DFT results

The (110) surface plane of Zr3WN6 in Ia-3 was studied in r²SCAN, where its surface energy per unit area equals 1.5 J/m².
The (21-31) surface of LiAsO3 in R3c was studied in r²SCAN (remark: may be polar), where its surface energy per unit area equals 0.9 J/m².
Within r2SCAN+rVV10, the (12-1) surface of BaCaBiF7 in P21/c is found to have a surface energy per unit area of 0.5 J/m².